r²SCAN run on MoNi₁₄Pt (Amm2, No. 38) finished: mean atomic volume = 11.3 Å³ per atom
r2SCAN+rVV10 run on K₃Cr₂UTe₆ (C2/m, No. 12) finished: mean atomic volume = 31.6 Å³ per atom